SrSn₃S₄ (Pm), Gd replacing Sn, Wyckoff site 1a, x = 0.21, y = 0, z = 0.51 by r²SCAN+rVV10 with HSE06 band edges (remark: further charges may be stable; 4f levels left out) => transition level above valence band (+1/0) 1.08 eV
Tb3Cu3Sb4 (I-43d), C on Sb's site by DFT-HSE06 (remark: further charges may be stable; 4f levels left out) => transition level above valence band (0/-1) 0.29 eV, transition level below conduction band (0/-1) 0.29 eV
Cs₂Ni₃S₄ (P6₃/mmc), Ba replacing Cs by DFT-HSE06 (remark: further charges may be stable) => transition level above valence band (+1/0) 1.24 eV, transition level below conduction band (+1/0) 1.14 eV
Ti2Ni2GaSb (I-42d), Ga vacancy by DFT-HSE06 => transition level above valence band (+3/+2) 0.15 eV, transition level below conduction band (+3/+2) 0.56 eV, transition level above valence band (+2/+1) 0.27 eV, transition level below conduction band (+2/+1) 0.44 eV, transition level above valence band (+1/0) 0.35 eV, transition level below conduction band (+1/0) 0.37 eV
hexagonal germania, Y replacing Ge adjacent to P replacing Ge by DFT-HSE06 => transition level above valence band (+1/0) 1.28 eV, transition level below conduction band (+1/0) 4.27 eV
GeAsSe (C2/m), F on Se's site by DFT-HSE06 => transition level above valence band (+1/-1) 0.37 eV, transition level below conduction band (+1/-1) 0.72 eV
3R-molybdenum disulphide, Mo on the S site, Wyckoff site 3a, x = 0, y = 0, z = 0.25 by DFT-HSE06 => transition level above valence band (+1/0) 0.34 eV, transition level below conduction band (+1/0) 0.94 eV, transition level above valence band (0/-1) 0.70 eV, transition level below conduction band (0/-1) 0.59 eV
Sr2MgMoO6 (I4/m), Li on Sr's site by r²SCAN with HSE06 band edges => transition level above valence band (0/-1) 0.93 eV, transition level below conduction band (0/-1) 2.61 eV